Calculated properties

MnCaCs2Cl6 (Fm-3m) | r²SCAN+U+rVV10 | nearest neighbours (Mn–Cl) 2.53 Å | nearest neighbours (Ca–Cl) 2.69 Å | nearest neighbours (Cs–Cl) 3.69 Å
FeMgCuLaO6 (Pc) | r²SCAN+U | distance to the next valence band of its spin 0.00 eV
ThMn12-type Fe12La | DFT (r2SCAN) | states at the Fermi level 0.65 per eV per atom
CrNiTeO6 (P-31c) | r²SCAN+U | net magnetic moment 0.00 μB per atom
Ir4FeY2Si3 (P-4m2) | DFT (r2SCAN) | computed band gap with spin-orbit coupling 0.00 eV
YScO2Se (P21/m) | r²SCAN shifted to the HSE06 gap | refractive index at long wavelengths 2.27 | electronic permittivity 5.17 | refractive index at 589 nm 2.37 | birefringence at long wavelengths 0.134 | birefringence at 589 nm 0.165 | Abbe number 18
In2IrCa (Pnma), 193Ir Mössbauer spectroscopy | DFT (r2SCAN) | mean isomer shift against Ir metal 0.12 mm/s
C15H8O4 (P-1) | r²SCAN+rVV10 | mean electron effective mass 2.80 electron masses
CuKSe (P63/mmc) | DFT (r2SCAN) | hole mass (in the ab plane) 0.34 m_e | hole mass (along c) 10 m_e
GaPt6W (P4/mmm) | DFT (r2SCAN) | resistivity times mean free path along worst axis 48.3 ×10⁻¹⁶ Ω m²
YGd2N3 (P-3m1) | DFT (r2SCAN) | formation energy -1.84 eV per atom
AlZn2Ag4 (Cmmm) | DFT (r2SCAN) | electrons per atom (filled shells, Ag 4d) 9.8 | band centre from the Fermi level (filled shells, Ag 4d) -5.10 eV | electrons per atom (filled shells, Zn 3d) 10 | band centre from the Fermi level (filled shells, Zn 3d) -7.74 eV | electrons per atom (filled shells, Al 3p) 3.1 | band centre from the Fermi level (filled shells, Al 3p) -3.26 eV
IrNi3Ca2 (R-3m) | DFT (r2SCAN) | net magnetic moment 0.05 μB per atom
Bi2Pd7La (I4/mmm) | DFT (r2SCAN) | formation energy -0.41 eV per atom
Na2Cs3I3Br2 (I4/mmm) | r²SCAN + SOC | r2SCAN gap with the coupling 3.97 eV
SnRhCe (P-62m) | DFT (r2SCAN) | formation energy -0.93 eV per atom